Simulation summary

MgF2 (110), reaction Mg(OiPr)2* → Mg vacancy + Mg(OiPr)2(g) at a top Mg atom (originally bonded to 5 F), 1.58 nm² supercell / HSE06-D3(BJ)//r2SCAN+rVV10 (remark: not checked against measurements; a state may be metastable) / etch product desorption energy: 5.80 eV
the reaction AlH3(N(CH3)3)* → AlH2(N(CH3)3)* + H* on Ru(0001) precovered with 11.8 F per nm², 1.02 nm² cell / r2SCAN+rVV10//rev-vdW-DF2 (remark: the same calculation in rev-vdW-DF2 missed its lab check on clean surfaces' barriers; the saddle has no imaginary mode on a rigid slab; any barrier to entering the layer is left out; the saddle is mainly another motion than the bond's breaking) / energy of the activated complex relative to the reactant in the gas phase: -4.27 eV
single Rh_Si defect 5.6 Å beneath the Si-terminated ZrSi2(021) surface, in the c < a < b setting / r2SCAN+rVV10 on rescaled rev-vdW-DF2 geometries (remark: the same calculation in rev-vdW-DF2 missed its lab check on pure metals) / energy to replace one silicon atom with rhodium using the elemental solids as reservoirs: 1.02 eV
Gd,Ti-codoped polar orthorhombic (Pca2_1) Hf0.5Zr0.5O2 with Gd on 6.25% and Ti on 3.12% of the cation sites and compensating vacancies on 1.56% of the O sites, unstressed, disorder represented by a single Zr15Hf14Gd2TiO63 quasirandom cell / DFT-PBEsol / mean static relative permittivity at constant strain: 26.2 / static relative permittivity εr along the long axis a at constant strain: 21.9 / κ along b (static, fixed strain): 27.3 / εcc(0) at fixed strain, c being the polar axis: 29.3
AgCl (100), reaction Ag* + Cl* + HCOOH(g) → Ag(HCOO)* + HCl(g) at a top Ag atom (originally bonded to 4 Cl), 1.81 nm² supercell / r2SCAN+rVV10 (remark: not checked against measurements; the whole slab distorted, so it may not be the real surface) / ΔE_rxn for the ligand-uptake step: 0.67 eV
the reactant complex of the gas-phase ligand exchange NbH3F2 + AlH3 → NbH4F + AlH2F, singlet / ωB97X-D3(BJ) / S_rel (298 K, 1 bar, separated reactants as zero): -146.4 J/(mol K) / niobium–aluminum interatomic distance for the additional bond joining the reactants: 2.80 Å / Nb-Al Mayer bond order (extra bond between the reactants): 0.52 / hydrogen–aluminum interatomic distance for the additional bond joining the reactants: 1.70 Å / H-Al Mayer bond order (extra bond between the reactants): 0.45 / Hirshfeld group charge Q of the atoms originating from the first reactant: 0.08 e
pristine (-111) facet of m-ZrO2, C atom (bonded to 3 F and C) of intact adsorbed CF3COOH, coverage 0.75 × 10¹⁴ cm⁻² / HSE06 ΔSCF on r2SCAN+rVV10 geometries (remark: its lab check passed, but had no case like this; at best metastable, as a reacted form is lower; a bond of the surface opens) / C 1s BE (vs. E_vac of the adsorbate-free surface, one-point calibration to experiment): 297.14 eV
H interstitial near the amorphous La2O3/amorphous SiO2 interface, layer: amorphous La2O3, distance from interface 2: 3.0 Å, bonded atoms: 1 La + 1 O (charge +1), 3 La (charge -1) / DFT-HSE06 (remark: one site in one model; its depth differs with its charge; this method missed its lab check; includes rebonding) / ΔQ between the relaxed geometries of charge states +1 and -1: 12.2 amu^½ Å
Si0.5Ge0.5(100)-(2×1):H with one H per dimer atom, C atom (in C9H21O3Ti; bonded to H, O and 2 C; one of 3 alike) of the adsorbed product of the step Si-H* + Ti(OiPr)4 → Si-Ti(OiPr)3* + iPrOH, coverage 0.82 × 10¹⁴ cm⁻² / r2SCAN+rVV10 (remark: one random arrangement of the alloy; the product may have lower forms) / C–H bond length: 1.10 Å / C–O bond length: 1.42 Å / C–C bond length: 1.52 Å / height h above the top non-H atom of the adsorbate-free slab: 3.4 Å
amorphous In-Ga-O with In:Ga = 1:2, Ga atom (bonded to 4 O; 3.67 Å from the defect) at interstitial H (charge -1; as H on metal; nearest metals Ga at 1.5 Å, In at 2.7 Å, Ga at 2.8 Å, Ga at 3.5 Å and Ga at 3.6 Å) / DFT-r2SCAN (remark: not checked against measurements; a learned potential made the glass; usually not the lowest form at this charge; includes a lasting rearrangement of the glass; without the cell's charged background, about 0.2 eV higher per unit of positive charge; with the core hole its sign may differ) / Ga 1s BE shift (initial state only) vs. mean Ga BE of the defect-free film: 0.70 eV / initial-state chemical shift of the Ga 1s XPS binding energy from the same atom's defect-free value: 0.27 eV
a single Mo adatom at a close-packed step of Pd(100) / RPBE (remark: the adatom is metastable, as it's lower once it enters or rearranges the surface; the slab's magnetism may be an artefact) / total-energy difference, adatom at the base of the step minus adatom on the terrace: -0.428 eV
the reaction AlH(N(CH3)3)* → Al(N(CH3)3)* + H* on Al/Cu-terminated θ-CuAl2(101) / harmonic transition-state theory on r2SCAN+rVV10//rev-vdW-DF2 (remark: the same calculation in rev-vdW-DF2 missed its lab check on barriers) / decadic logarithm of the forward rate coefficient in s⁻¹ at 200 °C: 11.1 / decadic logarithm of the forward rate coefficient in s⁻¹ at 300 °C: 11.5 / decadic logarithm of the forward rate coefficient in s⁻¹ at 400 °C: 11.7 / log10 of the reverse rate coefficient in s⁻¹ per surface site at 300 °C, for unit coverages of the reacting species: 8.0
amorphous In-Ga-Zn oxide (In:Ga:Zn = 3:2:1), O atom (neighbours Ga at 1.91 Å (which has 5 O), Zn at 1.97 Å (4 O), Ga at 1.98 Å (4 O), In at 2.23 Å (6 O); 2.34 Å from the defect) at an O vacancy (charge 0; the missing O was bonded to 1 In, 2 Ga and 1 Zn; nearest metals In at 1.6 Å, Ga at 1.6 Å, Ga at 2.7 Å, Zn at 3.1 Å and Ga at 3.2 Å) / LAK on r2SCAN geometries (remark: such values missed their lab check; a learned potential made the glass; the structure isn't a minimum in HSE06; the sign means little, as η is near 1) / ¹⁷O quadrupole coupling C_Q (eQV_zz/h): -2.15 MHz / asymmetry parameter η of the electric field gradient tensor: 0.80
Mn substituting for Al at the Σ9 (221)[1-10] symmetric tilt grain boundary in CsCl-type NiAl, 4.06 solute atoms per nm² / PBEsol + Landauer transport (remark: the same calculation in r2SCAN missed its lab check on pure metals' clean boundaries; a lower structure may exist; the functionals differ widely on the added resistance; what a magnetic solute adds depends strongly on the functional; may not be converged) / increase in resistance-area product over the clean boundary: 0.14 fΩ m² / area-specific resistance: 1.20 fΩ m² / mean electron reflection probability: 56.2 % / Landauer conductance per unit area: 0.4667 ×10¹⁵ S/m²
F migration toward the Al/Ru-terminated (110) face of RuAl from just beneath it, F adlayer at 5.3 at./nm² (4 at./cell), only the most weakly held atom starting below the surface, from its energetically preferred site within a depth of 2.15 Å to its preferred surface site / BEEF-vdW + harmonic transition-state theory on rescaled rev-vdW-DF2 geometries and vibrations (remark: not checked against measurements; almost no barrier, so only a formal rate) / lg(k/s⁻¹) at 200 °C: 13.0 / lg(k/s⁻¹) at 300 °C: 13.1 / lg(k/s⁻¹) at 400 °C: 13.1
diamond(001)-2×1 with the rest of the surface covered by H, reaction H(g) + Cl* → HCl(g) (abstraction by a radical) at a surface C atom, next to an H-covered C atom, in-plane cell area 1.01 nm² / r2SCAN+rVV10 / zero-point vibrational contribution to the activation energy out of the adsorbed precursor state: -0.01 eV / change in the transition-state energy on including ZPE, versus separated reactants: 0.02 eV / zero-point energy correction to the adsorption energy before reaction: 0.03 eV / difference in zero-point energy between the separated products and the separated reactants (products minus reactants): 0.12 eV
alpha-quartz SiO2 [P3221], S on O's site next to Zr on Si's site, net spin 1 μB at charge -1 and 0 μB at charge -2 / DFT-r2SCAN (remark: it has rearranged away from the named sites; one vibration describes it poorly; from an extrapolated curve; such values missed their lab check) / S (q = -2, from the q = -1 geometry): 75
protolytic cleavage of a ligand from Co(CH2CHCH2)(CO)3 by CH3CH(CH3)OH yielding Co(CH3CH(CH3)O)(CO)3 and CH3CHCH2 in the gas phase / r2SCAN-D4//ωB97X-D3(BJ) (remark: the same calculation in ωB97M-V missed its lab check on activation energies) / activation enthalpy at 298 K relative to the separated reactants on the triplet surface: 138.6 kJ/mol
Al7 N8 Sc1 [Cm], Pb_Sc defect, chemically ordered alloy / r2SCAN with HSE06 band edges (remark: a charge may not be stable; this method missed its lab check on levels) / zero-phonon line (ZPL) for hole capture at q = 0: 3.70 eV / lattice relaxation energy for hole capture by the 0 charge state: 0.76 eV / average phonon energy ⟨ħω⟩ for hole trapping at a defect of charge 0: 75 meV / lower limit of the Huang-Rhys parameter for hole capture at q = 0: 10.2 / classical barrier ΔEb for non-radiative hole capture in the 0 charge state: 2.83 eV / full width at half maximum of the emission band at 300 K for hole capture at charge 0: 0.59 eV
HfO2 + 6.25 at.% Sc (cation basis), orthorhombic Pbca, antipolar, with 1.56% of O sites empty to balance the dopant charge, -1% biaxial strain relative to the polar phase's (001) plane, lowest-energy orientation for this phase, one Hf30Sc2O63 SQS cell / DFT (LDA) (remark: not checked against measurements) / shortest pseudocubic lattice parameter: 4.927 Å / bpc (apc ≤ bpc ≤ cpc): 5.038 Å / longest edge of the pseudocubic cell: 5.123 Å
gaseous MoO(Me-amd), name: (N,N'-dimethylacetamidinato)oxomolybdenum / G0W0@ωB97X-D3(BJ)//ωB97X-D3(BJ) (remark: not checked against measurements) / binding energy of occupied level 25, counted from the highest, with levels of like energy grouped: 26.3 eV / binding energy of occupied level 26, counted from the highest, with levels of like energy grouped: 27.1 eV / binding energy of occupied level 27, counted from the highest, with levels of like energy grouped: 29.7 eV
substitutional niobium impurity on a host site 4.0 Å below the stepped (321) face of molybdenum / BEEF-vdW on rescaled rev-vdW-DF2 geometries (remark: the same calculation in rev-vdW-DF2 missed its lab check on pure metals) / energy to replace one molybdenum atom with niobium using the elemental solids as reservoirs: -0.37 eV
Ga1 P1, Rh_Ga defect, net spin moment: 2 μB for charge 0, 3 μB for charge -1, metastable defect configuration for charge 0 / HISS + one-dimensional multiphonon theory with HSE06 coupling (remark: from an extrapolated curve; other routes probably dominate; such values missed their lab check badly, and real capture can be far faster) / hole trapping cross-section at 300 K, direct multiphonon mechanism, trap charge -1 before capture: 3.2e-21 cm²
monoclinic Ga2O3, Va_O-Li_Ga associate, Ga site with 6 O neighbours at a mean 2.00 Å and O site with 3 Ga neighbours at a mean 1.87 Å, magnetic moment 1 μ_B at q = -1 and 0 μ_B at q = -2, metastable configuration at q = -1 / DFT-HSE06 (remark: one charge is never the lowest (negative U); such energies were too low in their lab check) / vertical emission energy for radiative electron capture at charge state -1: 0.21 eV / Franck-Condon photoionization energy for electron release from charge -2: 2.89 eV
amorphous HfO2 with 6.7 F atoms/nm², Al atom (bonded to 3 C, and to O of the surface) of intact adsorbed AlMe3, coverage 0.84 × 10¹⁴ cm⁻² / r2SCAN+rVV10 (remark: one small patch, and a learned potential made the glass; the surface is metastable, as it has a lower form) / shortest Al–C bond: 1.94 Å / longest Al-C bond distance: 2.05 Å / interatomic distance of the Al-O bond (adsorbate to substrate): 1.89 Å / height h above the top non-H atom of the adsorbate-free slab: -1.2 Å
elementary step CHCHCCH* → CHCCH* + CH* over Mo/Si-terminated MoSi2(110) (tetragonal phase) / rev-vdW-DF2 (remark: this method missed its lab check) / activation energy (Ea) relative to the adsorbed reactant state: 1.51 eV
diamond:Si (Fd-3m host, 3.12% Si occupancy of the C sites, 5.5×10²¹ dopants per cm³), neutral dopants arranged periodically, fixed undoped r2SCAN cell, without spin-orbit interaction / HSE06 on r2SCAN geometries (remark: not checked against measurements) / CB group velocity divided by that of the pristine host, corrected for supercell folding and taken at the level one electron per impurity atom would reach: 0.98 / fraction of spectral weight remaining in the unfolded conduction band at the one-electron-per-dopant filling level: 89 % / Si character of the conduction band at the Fermi level corresponding to one electron per dopant: 9.7 % / contribution of the replaced host atom to the conduction band before doping, at the Fermi level for one electron per dopant: 3.1 %
hydroxylated (0001) surface of hexagonal La2O3 with 10.0 OH groups per nm², O atom (bonded to H and C, and to La of the surface; donating an H bond to O) of intact adsorbed MeOH, coverage 0.83 × 10¹⁴ cm⁻² / PBEsol ΔSCF on r2SCAN+rVV10 geometries (remark: its lab check passed, but had no case like this; one of several forms of this termination; the surface is metastable, as it has a lower form; the substrate's O line converged slowly; a bond of the surface opens; a little less sure, as it converged slowly) / ΔBE(O 1s) vs. the substrate peak: 4.05 eV
Ag [Fm-3m], Be diffusion by exchange with a vacancy, occupying the Ag lattice site, associated with a missing Ag atom / DFT-r2SCAN / Bader charge of Be in the lowest-energy configuration: 0.76 e / local magnetic moment on Be in the most stable configuration: 0 μ_B / ΔV_rel (ground state): -12.8 Å³ / closest Be-Ag contact in the lowest-energy structure: 2.78 Å
antiferrodistortive SrTiO3, Tc_Ti defect, charge +2, spin 1/2, about C1 symmetry, nucleus: O with 1 Tc at 1.87 Å, 1 Ti at 2.13 Å and 2 Sr at 2.73 to 2.75 Å, 1.87 Å from the atom with the most spin / r2SCAN on HSE06 geometries (remark: some of the distortion may be the host's own; in a test radical the isotropic part was over 25% off the all-electron value) / ¹⁷O A_iso: -11.4 MHz / electron–nuclear dipolar coupling constant T for ¹⁷O (A∥ = A_iso + 2T): -16.1 MHz
4H-SiC(0001), with one H on each top Si atom, etch step (*C)3Si• + BCl3(g) → (*C)3SiCl + BCl2(g) (the dangling bond taking Cl from BCl3), 0.98 nm² cell / HSE06-D3(BJ)//r2SCAN+rVV10 with a ωB97M-V cluster correction (remark: not checked against measurements; on the hexagonally stacked one of this polytype's two terraces) / adsorption energy E_ads before reaction (negative = exothermic): -0.37 eV / E_rxn (non-interacting products minus non-interacting reactants): 0.10 eV / reaction energy from separated reactants to adsorbed products: -0.21 eV / desorption energy of the gas-phase product: 0.31 eV
HfSiO4 [I41/amd], Al on Si's site next to La on Hf's site, charge -1, spin 1/2, about C1 symmetry, nucleus: Si with 4 O at 1.62 to 1.64 Å, 2.95 Å from the atom with the most spin / PBEsol on HSE06 geometries (remark: the isotropic part lacks core polarization) / ²⁹Si Fermi contact term: 6.49 MHz / axial spin-dipolar term b of the ²⁹Si A-tensor (A∥ = a_iso + 2b): -0.40 MHz